Li8Se3O (Pm-3m) by GGA-PBE -> static dielectric constant 25.8